Calculated properties

GGA-PBEsol run on NiSi (Pnma), random substitution of nickel by cobalt, c = 12.0/100 per lattice site, or 24% relative to Ni sites only finished: d_min(Co–Co) = 2.66 Å, smallest separation between any cobalt atom and its nearest nickel neighbour = 2.63 Å, smallest separation between any cobalt atom and its nearest silicon neighbour = 2.22 Å, d_min(Ni–Ni) = 2.62 Å, smallest separation between any nickel atom and its nearest silicon neighbour = 2.24 Å, d_min(Si–Si) = 2.53 Å